Calculated properties

Cs2NaSbCl6 double perovskite (space group Fm-3m) was studied in rev-vdW-DF2, where its volume equals 31 Å^3/atom.
Within r²SCAN, tetragonal Mn2CoAl3 (space group P4/mmm) is found to have a volume of 13 Å^3/atom.